DFT results

formula & symmetry & system & theory & remark & result \\
\hline
Y12Co5Bi & Immm & - & r²SCAN & - & modulus of rigidity 31 GPa; modulus of elasticity in tension 79 GPa \\
Sr2HCl2F & P4/nmm & - & r²SCAN & - & heat of formation -2.71 eV atom⁻¹ \\
orthorhombic cordierite Mg2Al4Si5O18 & - & - & r²SCAN & - & net spin moment 0.00 μB/atom \\
hafnon (HfSiO4) & - & gap: HSE06, wavelength: 266, thickness: 500 & an independent-particle absorption spectrum (r2SCAN, shifted to HSE06's gap) & - & theoretical optical absorption edge minus bandgap 0.39 eV; optical constant n at 266 nm 1.98; Δn at 266 nm 0.058 \\
(112) TiMnPt2 surface & I4/mmm & - & r²SCAN & - & work function 4.45 eV \\
YFe4Ge2 & Pnnm & - & r²SCAN & - & heat of formation -0.30 eV atom⁻¹ \\
(130) HfTiZnN surface & Cmcm & - & r²SCAN & - & surface energy γ 2.04 J m-2 \\
NdFeSi & P4/nmm & - & GGA-PBEsol & - & modulus of rigidity 49 GPa; modulus of elasticity in tension 123 GPa \\
(101) Li2CaSiSe4 surface & I-42m & - & r2SCAN+rVV10 & perhaps lowered by a distortion & surface energy γ 0.55 J m-2 \\
K2Ti(OH)6 & R-3 & - & the RPA on the volume (on r2SCAN's orbitals) & - & V_RPA 10.06 Å³/atom \\
cubic K2SiH6 & - & - & r²SCAN & - & volume per atom 13.0 Å³/atom \\
Hf3AlO & Cmcm & - & r²SCAN & - & net spin moment 0.00 μB/atom \\
(110) Co2InGe surface & Fm-3m & - & r²SCAN & - & work function 4.46 eV \\
V2OF5 & P1 & - & r2SCAN+U & - & volume per atom 12.5 Å³/atom \\
Ba2TiO4 & I4/mmm & - & r²SCAN & - & net spin moment 0.00 μB/atom \\
TaMo7 & Immm & (110) surface & r²SCAN & - & surface energy γ 3.17 J m-2 \\